formula, symmetry, system, theory, remark, result
TbCuO2, R-3m, -, HSE06, 4f levels left out, calculated band gap 3.9 eV
NiSi3P4, I-42m, neutral Ni vacancy, r²SCAN, -, change of the net moment by a vacancy 0.00 μB
(0 1 0) CsNdCuTe₃ surface, Cmcm, -, r²SCAN, -, surface energy 0.2 J/m²
SrPd₄Si₂, P4₂/mnm, -, r²SCAN, -, bulk modulus 132 GPa
CaAg₂S₂, P3̄m1, -, r²SCAN, -, energy of formation -1.0 eV per atom
ordered Cd₀.₂₅Zn₀.₇₅Te, I4̄2m, -, r2SCAN+rVV10, -, net moment 0.0 μB per atom
Na₃Cu₂FeO₆, C2/m, -, r2SCAN+U, -, bulk modulus 127 GPa
quadruple perovskite calcium copper ruthenate, -, "double counting: fixed, kelvin: 600", r2SCAN+DMFT at 600 K with a fixed double counting, -, "magnetic ions' share of the states at the poorer edge of the gap by DMFT, taken as 0 if there is no gap or a wide band sets it 0.00 %"